Calculated properties

indium gallium zinc oxide (InGaZnO4) in P2/m, monoclinic, vacant gallium site, Ga and Zn ordered in rows, charge 0, spin 1/2, about C1 symmetry, nucleus: Ga with 4 O at 1.78 to 1.89 Å, 4.01 Å from the atom with the most spin
functional: PBEsol on HSE06 geometries
remark: the state is in doubt; the isotropic part lacks core polarization
gallium-69 contact hyperfine constant: -6.42 MHz
axial hyperfine coupling constant b of ⁶⁹Ga (with A∥ = a + 2b): 0.43 MHz

alpha-gallium mononitride, gallium–nitrogen divacancy, charge +3, spin 3/2, about Cs symmetry, nucleus: Ga with 4 N at 1.94 to 1.95 Å, 3.51 Å from the atom with the most spin, mean of 2 alike
functional: PBEsol on HSE06 geometries
remark: a state with opposed spins is lower; the ground state is unsure; the isotropic part lacks core polarization
gallium-69 contact hyperfine constant: -5.50 MHz
axial hyperfine coupling constant b of ⁶⁹Ga (with A∥ = a + 2b): 0.19 MHz

α-quartz silicon(IV) oxide, gallium replacing silicon, charge 0, spin 1/2, about C1 symmetry, nucleus: Ga with 4 O at 1.76 to 2.00 Å, part of the defect, 2.0 Å from the atom with the most spin
functional: DD-PBE0 on HSE06 geometries
remark: HSE06, which gave the structure, may spread the hole too far; the isotropic part lacks core polarization
gallium-69 contact hyperfine constant: -32.2 MHz
axial hyperfine coupling constant b of ⁶⁹Ga (with A∥ = a + 2b): -1.12 MHz

beta-Ga2O3 in C2/m, interstitial C, charge +3, spin 1/2, about Cs symmetry, nucleus: Ga with 6 O at 1.87 to 2.16 Å, 2.56 Å from the atom with the most spin
functional: DD-PBE0 on HSE06 geometries
remark: this charge is never the stable one; the isotropic part lacks core polarization
gallium-69 contact hyperfine constant: 118 MHz
axial hyperfine coupling constant b of ⁶⁹Ga (with A∥ = a + 2b): 2.65 MHz

zinc-blende gallium monophosphide, gallium–phosphorus divacancy, charge +2, spin 1, about Cs symmetry, nucleus: Ga with 4 P at 2.35 to 2.37 Å, 2.35 Å from the atom with the most spin
functional: DD-PBE0 on HSE06 geometries
remark: the isotropic part lacks core polarization
gallium-69 contact hyperfine constant: -21.5 MHz
axial hyperfine coupling constant b of ⁶⁹Ga (with A∥ = a + 2b): 1.13 MHz

zinc-blende gallium monoarsenide, fluorine replacing arsenic, charge +1, spin 1/2, about Cs symmetry, nucleus: Ga with 4 As at 2.45 to 2.46 Å, 4.04 Å from the atom with the most spin, mean of 2 alike
functional: r²SCAN on HSE06 geometries
remark: this charge is never the stable one; the isotropic part lacks core polarization; in a test radical the isotropic part was over 25% off the all-electron value
gallium-69 contact hyperfine constant: 94.7 MHz
axial hyperfine coupling constant b of ⁶⁹Ga (with A∥ = a + 2b): 6.01 MHz